Calculated properties

When an ordered monolayer of the phosphonic acid C6H6F9O3P (R-PO(OH)2 → RPO3H* + H*, R = 1H,1H,2H,2H-perfluorohexyl, H* on a surface anion) on bare rutile SnO2(110) (1.86 molecules per nm², 2 per cell) is calculated with r2SCAN+rVV10 on rev-vdW-DF2 geometries (remark: this kind of calculation missed its lab check; sensitive to the slab's thickness; such changes were mostly too negative; protons moved, so the layer isn't quite the equation's product), the Φ_coated − Φ_uncoated (step in E_vac at zero band bending) is -0.08 eV.

When an ordered monolayer of the phosphonic acid C18H39O3P (R-PO(OH)2 → RPO3H* + H*, R = octadecyl, H* on a surface anion) on bare hexagonal La2O3(0001) (2.99 molecules per nm², 2 per cell) is calculated with r2SCAN+rVV10 on rev-vdW-DF2 geometries (remark: this kind of calculation missed its lab check; such changes were mostly too negative; protons moved, so the layer isn't quite the equation's product; includes a rearrangement of the surface), the Φ_coated − Φ_uncoated (step in E_vac at zero band bending) is -0.44 eV.

We ran optB88-vdW on rev-vdW-DF2 geometries on an ordered monolayer of the thiol C12H26S (R-SH → RS* + ½ H2, R = dodecyl) on adsorbate-free TiC(100) (3.57 molecules per square nanometre, with 1 in the computational cell) (remark: this kind of calculation missed its lab check; such changes were mostly too negative; noisy by about 0.05 eV) and found that its coating-induced work function change is -1.78 eV.

When an ordered monolayer of the phosphonic acid C10H6F17O3P (R-PO(OH)2 → RPO3H* + ½ H2, R = 1H,1H,2H,2H-perfluorodecyl) on bare Ni(111) substrate (2.75 molecules per square nanometre, with 1 in the computational cell) is calculated with r2SCAN+rVV10 on rev-vdW-DF2 geometries (remark: this kind of calculation missed its lab check; such changes were mostly too negative), the coating-induced work function change is 0.05 eV.

When an ordered monolayer of the phosphonic acid C11H25O4P (R-PO(OH)2 → RPO3H* + H*, R = 11-hydroxyundecyl, H* on a surface anion) on clean rutile TiO2 (110) surface (2.61 molecules per square nanometre, with 1 in the computational cell) is calculated with optB88-vdW on rev-vdW-DF2 geometries (remark: this kind of calculation missed its lab check; sensitive to the slab's thickness; such changes were mostly too negative), the Φ_coated − Φ_uncoated (step in E_vac at zero band bending) is -0.42 eV.

When an ordered monolayer of the alcohol C8H18O (R-OH → RO* + ½ H2, R = octyl) on bare Cu(100) substrate (5.26 molecules per square nanometre, with 2 in the computational cell) is calculated with BEEF-vdW on rev-vdW-DF2 geometries (remark: this kind of calculation missed its lab check; such changes were mostly too negative), the coating-induced work function change is -1.14 eV.

We ran BEEF-vdW on rev-vdW-DF2 geometries on an ordered monolayer of the silanetriol C8H20O3Si (O-H* + R-Si(OH)3 → O-Si(OH)2R* + H2O, R = octyl) on hydroxylated monoclinic ZrO2(-111), with 4.5 bridging OH per nm² (2.25 molecules per nm², 1 per cell) (remark: this kind of calculation missed its lab check; such changes were mostly too negative; the silanes aren't cross-linked; protons moved, so the layer isn't quite the equation's product; includes a rearrangement of the surface) and found that its Φ_coated − Φ_uncoated (step in E_vac at zero band bending) is -0.58 eV.

We ran BEEF-vdW on rev-vdW-DF2 geometries on an ordered monolayer of the thiol C6H6S (R-SH → RS* + H*, R = phenyl, H* on a surface anion) on bare RuO2(110) (5.1 molecules per nm², 2 per cell) (remark: this kind of calculation missed its lab check; r2SCAN+rVV10's magnetism here may be an artefact; such changes were mostly too negative; without spin, though the layer may be magnetic) and found that its coating-induced work function change is -2.00 eV.

When an ordered monolayer of the aminosilane C14H16F17NSi (O-H* + R-SiMe2(NMe2) → O-SiMe2R* + HNMe2, R = 1H,1H,2H,2H-perfluorodecyl) on hydroxyl-covered m-HfO2(001) bearing 7.6 bridging OH/nm² (2.53 molecules per square nanometre, with 2 in the computational cell) is calculated with optB88-vdW on rev-vdW-DF2 geometries (remark: this kind of calculation missed its lab check; such changes were mostly too negative), the Φ_coated − Φ_uncoated (step in E_vac at zero band bending) is 0.49 eV.

When an ordered monolayer of the phosphonic acid C2H7O3P (R-PO(OH)2 → RPO3H* + ½ H2, R = ethyl) on bare Ir(111) substrate (4.49 molecules per square nanometre, with 2 in the computational cell) is calculated with rev-vdW-DF2 (remark: this kind of calculation missed its lab check; such changes were mostly too negative), the coating-induced work function change is -2.44 eV.

We ran r2SCAN+rVV10 on rev-vdW-DF2 geometries on an ordered monolayer of the phosphonic acid C12H27O3P (R-PO(OH)2 → RPO3H* + ½ H2, R = dodecyl) on bare Nb(110) substrate (3.72 molecules per square nanometre, with 2 in the computational cell) (remark: this kind of calculation missed its lab check; such changes were mostly too negative) and found that its coating-induced work function change is -2.17 eV.

When an ordered monolayer of the aminosilane C22H49NSi (O-H* + R-SiMe2(NMe2) → O-SiMe2R* + HNMe2, R = octadecyl) on hydroxylated α-Al2O3(1-102) with 4.1 terminal and 4.1 bridging OH per nm² (2.05 molecules per square nanometre, with 1 in the computational cell) is calculated with optB88-vdW on rev-vdW-DF2 geometries (remark: this kind of calculation missed its lab check; such changes were mostly too negative), the Φ_coated − Φ_uncoated (step in E_vac at zero band bending) is 0.09 eV.

We ran r2SCAN+rVV10 on rev-vdW-DF2 geometries on an ordered monolayer of the amine C12H27N (R-NH2 → RNH2*, R = dodecyl) on bare Au(111) substrate (5.49 molecules per square nanometre, with 2 in the computational cell) (remark: this kind of calculation missed its lab check; such changes were mostly too negative; without the herringbone reconstruction; not every molecule is bonded to the surface) and found that its coating-induced work function change is -2.11 eV.

We ran rev-vdW-DF2 on an ordered monolayer of the amine C8H19N (R-NH2 → RNH2*, R = octyl) on bare Al(111) substrate (4.84 molecules per square nanometre, with 1 in the computational cell) (remark: this kind of calculation missed its lab check; such changes were mostly too negative; a thicker slab binds a little more weakly; its size may be too small, as electrons can leak through the layer) and found that its coating-induced work function change is -2.65 eV.

When an ordered monolayer of the phosphonic acid C11H23O3P (R-PO(OH)2 → RPO3H* + ½ H2, R = undec-10-enyl) on bare Rh(111) (4.02 molecules per nm², 1 per cell) is calculated with BEEF-vdW on rev-vdW-DF2 geometries (remark: this kind of calculation missed its lab check; such changes were mostly too negative), the coating-induced work function change is -1.26 eV.

When an ordered monolayer of the thiol C6HF5S (R-SH → RS* + ½ H2, R = pentafluorophenyl) on bare Ag(111) substrate (3.97 molecules per square nanometre, with 2 in the computational cell) is calculated with rev-vdW-DF2 (remark: this kind of calculation missed its lab check; without the metal adatoms that real thiolates bind; such changes were mostly too negative), the coating-induced work function change is 1.04 eV.

We ran BEEF-vdW on rev-vdW-DF2 geometries on an ordered monolayer of the amine C4H11N (R-NH2 → RNH2*, R = butyl) on bare Pt(111) substrate (5 molecules per square nanometre, with 1 in the computational cell) (remark: this kind of calculation missed its lab check; such changes were mostly too negative) and found that its coating-induced work function change is -3.57 eV.

When an ordered monolayer of the phosphonic acid C8H19O3P (R-PO(OH)2 → RPO3H* + ½ H2, R = octyl) on clean θ-TaN(0001) (Ta-terminated) (3.36 molecules per square nanometre, with 1 in the computational cell) is calculated with optB88-vdW on rev-vdW-DF2 geometries (remark: this kind of calculation missed its lab check; such changes were mostly too negative; noisy by about 0.05 eV; a packing that reacted further is lower, so the layer may not last), the coating-induced work function change is -3.03 eV.

When an ordered monolayer of the carboxylic acid C13H26O2 (R-COOH → RCOO* + ½ H2, R = dodecyl) on adsorbate-free ZrN(100) (4.77 molecules per square nanometre, with 1 in the computational cell) is calculated with BEEF-vdW on rev-vdW-DF2 geometries (remark: this kind of calculation missed its lab check; such changes were mostly too negative), the coating-induced work function change is 0.24 eV.

We ran optB88-vdW on rev-vdW-DF2 geometries on an ordered monolayer of the alcohol C18H38O (R-OH → RO* + ½ H2, R = octadecyl) on bare Ta(110) substrate (5.21 molecules per square nanometre, with 2 in the computational cell) (remark: this kind of calculation missed its lab check; such changes were mostly too negative; noisy by about 0.05 eV) and found that its coating-induced work function change is -2.51 eV.

When an ordered monolayer of the amine C12H27N (R-NH2 → RNH2*, R = dodecyl) on clean rutile GeO2 (110) surface (2.8 molecules per square nanometre, with 1 in the computational cell) is calculated with rev-vdW-DF2 (remark: this kind of calculation missed its lab check; sensitive to the slab's thickness; such changes were mostly too negative), the Φ_coated − Φ_uncoated (step in E_vac at zero band bending) is -2.76 eV.

When an ordered monolayer of the thiol C6H6S (R-SH → RS* + ½ H2, R = phenyl) on clean (001) surface of tetragonal, β-Mo2N-structured W2N (3.64 molecules per square nanometre, with 2 in the computational cell) is calculated with optB88-vdW on rev-vdW-DF2 geometries (remark: this kind of calculation missed its lab check; such changes were mostly too negative; noisy by about 0.05 eV; a ring has leant over, and binds through its carbons), the coating-induced work function change is -1.02 eV.

When an ordered monolayer of the amine C8H19N (R-NH2 → RNH2*, R = octyl) on bare β-Mo2N(001) (5.54 molecules per square nanometre, with 1 in the computational cell) is calculated with rev-vdW-DF2 (remark: this kind of calculation missed its lab check; r2SCAN+rVV10's magnetism here may be an artefact; such changes were mostly too negative; its size may be too small, as electrons can leak through the layer), the coating-induced work function change is -2.54 eV.

When an ordered monolayer of the carboxylic acid C19H38O2 (R-COOH → RCOO* + ½ H2, R = octadecyl) on bare CoSi2(111), ending in a Si-Co-Si trilayer (5.47 molecules per square nanometre, with 2 in the computational cell) is calculated with rev-vdW-DF2 (remark: this kind of calculation missed its lab check; such changes were mostly too negative), the coating-induced work function change is -1.68 eV.